According to PBE, ordered SnS0.5Se0.5 (Pmm2) (uniaxially strained by -1.5% along [010]) has a min. optical phonon freq. at Γ (imag. as negative) of -27.10 cm-1.

According to PBEsol, Zn2Cd4SeTe5 (Pmm2) (ε_biax = +0.8% in the (010) plane) has a CBM effective mass of 0.06 m_e.

At the r2SCAN level, hexagonal nickel(II) selenide (P6_3/mmc) shows a min. optical phonon freq. at Γ (imag. as negative) of 101.2 cm-1.

At the PET-MAD-S 1.6 (machine-learned potential) level, ordered Ba0.5Sr0.5ZrS3 (P-6m2) (pressure: 1 GPa) shows a volume of 24.6 Å³ per atom.

At the PBE level, W2AlN3 (P3m1) shows a volume of 11.5 Å³ per atom.

At the PBEsol level, BaSr2Ru3O9 (P4/mmm) (ε_biax = -0.5% in the (100) plane) shows a volume of 12.1 Å³ per atom.

According to r2SCAN, Rb2CrI6O18 (P-1) has a total magnetic moment per atom of 0.07 Bohr magnetons per atom.

According to PBE0@PBE, ZnGaAlO4 (Imma) (ε_biax = +1.5% in the (100) plane) has a computed VBM–CBM gap of 5.57 eV.